With DFT (r2SCAN), we obtain for ordered Zr₀.₅Ti₁.₅N (Amm2) a Ti–neighbour distance averaged over the 3 closest atoms of 2.088 Å.